First-principles data

With r²SCAN+rVV10, we obtain for the band of the Ru-C stretch of CH2 bonded to C and Ru (mixed with the skeletal bend at C bonded to three C and Ru; 2 modes per cell) at the reacting site after the step O-H* + Ru(EtCp)(dmpd) → O-Ru(dmpd)* + EtCpH (dmpd = 2,4-dimethylpentadienyl) on α-cristobalite SiO2(101) surface with 4.9 single silanol groups per nm² (supercell cross-section 1.6 nm²) (remark: not checked against measurements; the product may have lower forms) a per-cell infrared absorption intensity for light polarized normal to the surface of 0.7 km/mol.